| Formula | System | Method | Remark | Result |
|---|---|---|---|---|
| the reaction CNH* → CN* + H* on Ni/Si-terminated NiSi(010) (axes b < a < c) | - | rev-vdW-DF2 | this method missed its lab check | reaction barrier measured from the adsorbed reactant 0.87 eV |
| SiF3N(CH3)2* → SiF2N(CH3)2* + F* on the Si-terminated Mo3Si(110) surface | - | r2SCAN+rVV10//rev-vdW-DF2 | the same calculation in rev-vdW-DF2 missed its lab check; the barrier may be too low, as DFT didn't follow the whole path; DFT didn't follow the whole path | reaction barrier measured from the adsorbed reactant 0.52 eV; ETS relative to the gas-phase reactant -0.17 eV |
| reaction Ru(Me-amd)2(CO)* → Ru(Me-amd)2* + CO* on Ru(10-15) | Me-amd: N,N'-dimethylacetamidinate | rev-vdW-DF2 | this method missed its lab check; an earlier saddle may be higher; the top lies below the separated reactants or products | reaction barrier measured from the adsorbed reactant -0.01 eV |
| Al(CH3CH(CH2)CH3)F(ad) dissociation to Al(CH3CH(CH2)CH3)(ad) + F(ad) over RhAl(110) (Al/Rh termination) | - | RPBE//rev-vdW-DF2 | - | reaction barrier measured from the adsorbed reactant 0.64 eV |
| HCN* → CN* + H* on Ir(111) | - | r2SCAN+rVV10//rev-vdW-DF2 | the same calculation in rev-vdW-DF2 missed its lab check | reaction barrier measured from the adsorbed reactant 1.06 eV; ETS relative to the gas-phase reactant -0.60 eV |
| the reaction Ni(CH2CHCH2)(Cp)* → Ni(CH2CCH2)(Cp)* + H* on Ni-terminated δ-Ni2Si(100) (axes b < a < c) | - | rev-vdW-DF2 | this method missed its lab check; the barrier may be too low, as DFT didn't follow the whole path; DFT didn't follow the whole path | reaction barrier measured from the adsorbed reactant 1.51 eV; ETS relative to the gas-phase reactant -1.75 eV |
| reaction Mo(C6H6)2* → Mo(cyclo[CCHCHCHCHCH])(C6H6)* + H* on Mo(110) precovered with 4.6 H per nm² | 1.75 nm² cell | r2SCAN+rVV10//rev-vdW-DF2 | the same calculation in rev-vdW-DF2 missed its lab check on clean surfaces' barriers | reaction barrier measured from the adsorbed reactant 0.78 eV; ΔΔE_TS (covered − clean, each vs. gas phase) 0.12 eV |
| the reaction CH2NH* → CH2* + NH* on Al-terminated Al3Ti(110) | - | RPBE//rev-vdW-DF2 | - | reaction barrier measured from the adsorbed reactant 1.06 eV; ETS relative to the gas-phase reactant 0.24 eV |
| dissociation of adsorbed SiClF3 into adsorbed SiF3 and an adsorbed Cl atom on Si-terminated MnP-type RhSi(011) (axes b < a < c) | - | rev-vdW-DF2 | this method missed its lab check | reaction barrier measured from the adsorbed reactant 0.68 eV; ETS relative to the gas-phase reactant 0.38 eV |
| reaction Cu(P(CH3)3)(Cp)* → Cu(cyclo[CCHCHCHCH])(P(CH3)3)* + H* on Al-terminated θ-CuAl2(001) | - | rev-vdW-DF2 | this method missed its lab check | reaction barrier measured from the adsorbed reactant 1.05 eV; ETS relative to the gas-phase reactant -0.72 eV |
| the reaction CHCHC* → CHC* + CH* on Al/Sc-terminated Al3Sc(111) | - | RPBE//rev-vdW-DF2 | the saddle has no imaginary mode on a rigid slab | reaction barrier measured from the adsorbed reactant 1.42 eV |
| CH2C(a) → CHC(a) + H(a) step on the C49-TiSi2(021) slab terminated by Si (bulk cell with a < c < b) | - | RPBE//rev-vdW-DF2 | - | reaction barrier measured from the adsorbed reactant 0.95 eV |
| the reaction Mo((CH3)3CN)N* → MoN* + (CH3)3CN* on Mo/N-terminated β-Mo2N(001) | - | optB88-vdW//rev-vdW-DF2 | the same calculation in rev-vdW-DF2 missed its lab check; the program warned about an electronic state | reaction barrier measured from the adsorbed reactant 0.94 eV |
| SiH* → H* + Si* on Co/Si-terminated CoSi(100) | - | rev-vdW-DF2 | this method missed its lab check | reaction barrier measured from the adsorbed reactant 0.01 eV |
| AlF2* ⟶ AlF* + F* at the Al-terminated (110) facet of γ-phase TiAl | - | r2SCAN+rVV10//rev-vdW-DF2 | the same calculation in rev-vdW-DF2 missed its lab check; the slab's lower magnetic state isn't used | reaction barrier measured from the adsorbed reactant 0.72 eV |
| the reaction SiH3N(CH3)2* → N(CH3)2* + SiH3* on Si-terminated tetragonal MoSi2(112) | - | optB88-vdW//rev-vdW-DF2 | the same calculation in rev-vdW-DF2 missed its lab check | reaction barrier measured from the adsorbed reactant 0.47 eV; ETS relative to the gas-phase reactant -0.83 eV |